DFT results

r2SCAN+rVV10 run on wurtzite AlN with Sb on 16.7% of the cation sites, stress-free, one quasi-random Al40Sb8N48 cell, uniform polarization reversal through the layered hexagonal structure (remark: not checked against measurements) finished: energy of the polarization-reversed state with respect to the starting state, for a fixed dopant arrangement = -6.9 meV per formula unit
GGA-PBEsol run on polar orthorhombic HfO2 (space group 29) with cation-site Yb at 6.25% and compensating O vacancies on 1.56% of the O sublattice, mechanically free, single SQS configuration Hf30Yb2O63, uniform polarization flip, spacer layers turn polar and polar layers turn into spacers (remark: not checked against measurements) finished: energy of the polarization-reversed state with respect to the starting state, for a fixed dopant arrangement = 14.8 meV per formula unit, switched charge density along c divided by two (Ps) = 49.7 μC cm⁻²
GGA-PBEsol run on polar orthorhombic HfO2 (space group 29) with cation-site In at 6.25% and compensating O vacancies on 1.56% of the O sublattice, mechanically free, single SQS configuration Hf30In2O63, uniform polarization flip, spacer layers turn polar and polar layers turn into spacers (remark: not checked against measurements) finished: energy of the polarization-reversed state with respect to the starting state, for a fixed dopant arrangement = 9.0 meV per formula unit, switched charge density along c divided by two (Ps) = 50.6 μC cm⁻²
DFT-LDA run on charge-compensated La/Al co-doped polar orthorhombic HfO2 (Pca2_1) with La on 3.12% and Al on 3.12% of cation sites and vacancies on 1.56% of O sites, mechanically free, single SQS configuration Hf30LaAlO63, uniform polarization flip, spacer layers turn polar and polar layers turn into spacers (remark: not checked against measurements) finished: energy of the polarization-reversed state with respect to the starting state, for a fixed dopant arrangement = 21.2 meV per formula unit, switched charge density along c divided by two (Ps) = 51.0 μC cm⁻²
r2SCAN+rVV10 run on polar orthorhombic (Pca21) Hf0.5Zr0.5O2 with Ga on 12.5% of the cation sites and Ta on 12.5% of the cation sites, stress-free, one quasi-random Hf12Zr12Ga4Ta4O64 cell, uniform polarization reversal with the polar and spacer layers swapping roles (remark: not checked against measurements) finished: energy of the polarization-reversed state with respect to the starting state, for a fixed dopant arrangement = 12.1 meV per formula unit, switched charge density along c divided by two (Ps) = 42.1 μC cm⁻²
GGA-PBEsol run on polar orthorhombic (Pca21) Hf0.5Zr0.5O2 with Y on 3.12% of the cation sites and Ta on 3.12% of the cation sites, stress-free, one quasi-random Hf15Zr15YTaO64 cell, uniform polarization reversal with the polar and spacer layers swapping roles (remark: not checked against measurements) finished: energy of the polarization-reversed state with respect to the starting state, for a fixed dopant arrangement = -0.1 meV per formula unit, switched charge density along c divided by two (Ps) = 54.0 μC cm⁻²
r2SCAN+rVV10 run on polar orthorhombic ZrO2 (space group 29) with cation-site B at 12.5% and compensating O vacancies on 3.12% of the O sublattice, 0 GPa, one Zr28B4O62 quasirandom supercell, spatially uniform +P to −P switching, tetragonal pathway (remark: not checked against measurements; the polar phase is strongly distorted; the tetragonal structure is distorted) finished: energy of the polarization-reversed state with respect to the starting state, for a fixed dopant arrangement = 19.6 meV per formula unit, switched charge density along c divided by two (Ps) = 39.7 μC cm⁻²
r2SCAN+rVV10 run on polar Pca2₁ phase of ZrO2 with 6.25 cat.% Si, mechanically free, single SQS configuration Zr30Si2O64, uniform polarization flip, spacer layers turn polar and polar layers turn into spacers (remark: not checked against measurements) finished: energy of the polarization-reversed state with respect to the starting state, for a fixed dopant arrangement = 0.0 meV per formula unit, switched charge density along c divided by two (Ps) = 39.8 μC cm⁻²
r2SCAN+rVV10 run on polar Pca2₁ phase of ZrO2 with 6.25 cat.% Si, (111) epitaxial film, biaxial strain of -1%, alloy modelled by one Zr30Si2O64 SQS, spatially uniform switching where the spacer layers turn polar and the polar layers turn into spacers (remark: not checked against measurements) finished: energy of the polarization-reversed state with respect to the starting state, for a fixed dopant arrangement = -0.1 meV per formula unit, switched charge density along c divided by two (Ps) = 40.7 μC cm⁻², out-of-plane spontaneous polarization = 24.1 μC cm⁻²
GGA-PBEsol run on polar orthorhombic (Pca21) HfO2 with Al on 12.5% of the cation sites and compensating vacancies on 3.12% of the O sites, with the dopants filling adjacent cation planes in turn, normal to the polar phase's b axis, stress-free, Hf28Al4O62 cell, uniform polarization reversal with the polar and spacer layers swapping roles (remark: not checked against measurements; includes an atom's hop to another site) finished: energy of the polarization-reversed state with respect to the starting state, for a fixed dopant arrangement = -0.1 meV per formula unit, switched charge density along c divided by two (Ps) = 52.8 μC cm⁻²
DFT-LDA run on o-HfO2:Ce (Pca2₁, 12.5% of cations) with the dopants filling successive neighbouring cation planes stacked along [010], mechanically free Hf28Ce4O64 cell, single-domain switching, spacer layers turning polar and polar layers nonpolar (remark: not checked against measurements) finished: energy of the polarization-reversed state with respect to the starting state, for a fixed dopant arrangement = 0.0 meV per formula unit, switched charge density along c divided by two (Ps) = 49.7 μC cm⁻²
GGA-PBEsol run on ZrO2 (polar orthorhombic, No. 29) doped with Gd and Ta on 3.12% and 3.12% of the cation sites respectively, mechanically free, single SQS configuration Zr30GdTaO64, uniform polarization flip, spacer layers turn polar and polar layers turn into spacers (remark: not checked against measurements) finished: energy of the polarization-reversed state with respect to the starting state, for a fixed dopant arrangement = 0.0 meV per formula unit, switched charge density along c divided by two (Ps) = 54.0 μC cm⁻²
r²SCAN run on charge-compensated Gd/Ti co-doped polar orthorhombic HfO2 (Pca2_1) with Gd on 6.25% and Ti on 3.12% of cation sites and vacancies on 1.56% of O sites, mechanically free, single SQS configuration Hf29Gd2TiO63, uniform polarization flip, spacer layers turn polar and polar layers turn into spacers (remark: not checked against measurements) finished: energy of the polarization-reversed state with respect to the starting state, for a fixed dopant arrangement = 7.2 meV per formula unit, switched charge density along c divided by two (Ps) = 47.4 μC cm⁻²
GGA-PBEsol run on polar Pca2₁ phase of HfO2 with 6.25 cat.% Ce, Hf30Ce2O64 SQS (one configuration), (001) film strained biaxially by +2%, collective polarization reversal, o-t-o path (remark: not checked against measurements; the tetragonal structure is no minimum here, so the path may pass by others) finished: energy of the polarization-reversed state with respect to the starting state, for a fixed dopant arrangement = 2.9 meV per formula unit, switched charge density along c divided by two (Ps) = 44.8 μC cm⁻²
r²SCAN run on polar orthorhombic HfO2 (space group 29) with cation-site Ca at 3.12% and compensating O vacancies on 1.56% of the O sublattice, (111) epitaxial film, biaxial strain of 0%, alloy modelled by one Hf31CaO63 SQS, spatially uniform switching where the spacer layers turn polar and the polar layers turn into spacers (remark: not checked against measurements) finished: energy of the polarization-reversed state with respect to the starting state, for a fixed dopant arrangement = 17.2 meV per formula unit, switched charge density along c divided by two (Ps) = 48.4 μC cm⁻²
DFT-LDA run on polar orthorhombic HfO2 (space group 29) with cation-site B at 6.25% and compensating O vacancies on 1.56% of the O sublattice, mechanically free, single SQS configuration Hf30B2O63, uniform polarization flip, spacer layers turn polar and polar layers turn into spacers (remark: not checked against measurements) finished: energy of the polarization-reversed state with respect to the starting state, for a fixed dopant arrangement = 88.1 meV per formula unit, switched charge density along c divided by two (Ps) = 44.4 μC cm⁻²
r²SCAN run on polar orthorhombic (Pca21) HfO2 with Al on 6.25% of the cation sites and compensating vacancies on 1.56% of the O sites, (001) film at -2% biaxial strain, one quasi-random Hf30Al2O63 cell, uniform polarization reversal with the polar and spacer layers swapping roles (remark: not checked against measurements) finished: energy of the polarization-reversed state with respect to the starting state, for a fixed dopant arrangement = 30.0 meV per formula unit, switched charge density along c divided by two (Ps) = 49.7 μC cm⁻²
DFT-LDA run on polar orthorhombic (Pca21) HfO2 with Be on 6.25% of the cation sites and compensating vacancies on 3.12% of the O sites, stress-free, one quasi-random Hf30Be2O62 cell, uniform polarization reversal with the polar and spacer layers swapping roles (remark: not checked against measurements) finished: energy of the polarization-reversed state with respect to the starting state, for a fixed dopant arrangement = 7.6 meV per formula unit, switched charge density along c divided by two (Ps) = 44.1 μC cm⁻²
r²SCAN run on Hf0.75Zr0.25O2, polar orthorhombic Pca21 structure, O sublattice 4.69% vacant with no charge compensation, mechanically free, single SQS configuration Hf24Zr8O61, uniform polarization flip, spacer layers turn polar and polar layers turn into spacers (remark: not checked against measurements; an electronic state is unsure) finished: energy of the polarization-reversed state with respect to the starting state, for a fixed dopant arrangement = 10.4 meV per formula unit, switched charge density along c divided by two (Ps) = 52.7 μC cm⁻²
r²SCAN run on polar orthorhombic (Pca21) HfO2 with Sc on 6.25% of the cation sites, compensating vacancies on 1.56% of the O sites and uncompensated vacancies on 1.56% of the O sites, stress-free, one quasi-random Hf30Sc2O62 cell, uniform polarization reversal with the polar and spacer layers swapping roles (remark: not checked against measurements) finished: energy of the polarization-reversed state with respect to the starting state, for a fixed dopant arrangement = 10.6 meV per formula unit, switched charge density along c divided by two (Ps) = 52.1 μC cm⁻²
r²SCAN run on polar orthorhombic (Pca21) HfO2 with Sr on 3.12% of the cation sites and compensating vacancies on 1.56% of the O sites, (111) film at +2% biaxial strain, one quasi-random Hf31SrO63 cell, uniform polarization reversal with the polar and spacer layers swapping roles (remark: not checked against measurements) finished: energy of the polarization-reversed state with respect to the starting state, for a fixed dopant arrangement = 11.2 meV per formula unit, switched charge density along c divided by two (Ps) = 42.8 μC cm⁻²
DFT-LDA run on polar orthorhombic (Pca21) HfO2 with La on 6.25% of the cation sites and F on 3.12% of the anion sites, mechanically free, single SQS configuration Hf30La2O62F2, uniform polarization flip, spacer layers turn polar and polar layers turn into spacers (remark: not checked against measurements) finished: energy of the polarization-reversed state with respect to the starting state, for a fixed dopant arrangement = 33.6 meV per formula unit, switched charge density along c divided by two (Ps) = 51.8 μC cm⁻²
GGA-PBEsol run on ZrO2 (polar orthorhombic, No. 29) doped with La and Nb on 12.5% and 12.5% of the cation sites respectively, mechanically free, single SQS configuration Zr24La4Nb4O64, uniform polarization flip, spacer layers turn polar and polar layers turn into spacers (remark: not checked against measurements; the polar phase is strongly distorted) finished: energy of the polarization-reversed state with respect to the starting state, for a fixed dopant arrangement = -7.2 meV per formula unit, switched charge density along c divided by two (Ps) = 39.5 μC cm⁻²
GGA-PBEsol run on charge-compensated W-doped polar orthorhombic Hf0.5Zr0.5O2 (Pca2_1) with W on 6.25% and vacancies on 3.12% of the cation sites, mechanically free, single SQS configuration Zr15Hf14W2O64, uniform polarization flip, spacer layers turn polar and polar layers turn into spacers (remark: not checked against measurements) finished: energy of the polarization-reversed state with respect to the starting state, for a fixed dopant arrangement = 9.0 meV per formula unit, switched charge density along c divided by two (Ps) = 56.7 μC cm⁻²